DFT results

[vdW-DF2] monoclinic KTlIn2Cl4 in P2/m (remark: doubtful): hole eff. mass (directional harmonic avg.) = 0.500 m_0
[DFT-r2SCAN] HgInCl in F-43m: hole eff. mass (directional harmonic avg.) = 0.151 m_0
[PBEsol+U] BaCaMo2O8 in I-4 (remark: doubtful): hole eff. mass (directional harmonic avg.) = 2.460 m_0
[MS-B86bl] cubic LiTiPtAl in F-43m (remark: doubtful): hole eff. mass (directional harmonic avg.) = 1.207 m_0
[PBEsol+D3(BJ)] rhombohedral LiCaTeI in R3m (remark: doubtful): hole eff. mass (directional harmonic avg.) = 1.931 m_0
[TM] orthorhombic BaAg2SiSe4 in I222: hole eff. mass (directional harmonic avg.) = 0.389 m_0
[DFT-r2SCAN] LiScSTe in P3m1: hole eff. mass (directional harmonic avg.) = 0.338 m_0
[DFT-r2SCAN] orthorhombic Cu2CdGeS2Se2 in Fmm2: hole eff. mass (directional harmonic avg.) = 0.471 m_0
[DFT (LDA)] orthorhombic BiNbO4 in Cmc2_1: hole eff. mass (directional harmonic avg.) = 1.387 m_0
[DFT-r2SCAN] cubic Ra2ZrTiO6 in Fm-3m (remark: doubtful): hole eff. mass (directional harmonic avg.) = 1.351 m_0
[TASK] tetragonal Na3TaSe4 in I-42m: hole eff. mass (directional harmonic avg.) = 3.782 m_0
[SG4] BeCd2ZnTe4 in R3m: hole eff. mass (directional harmonic avg.) = 0.217 m_0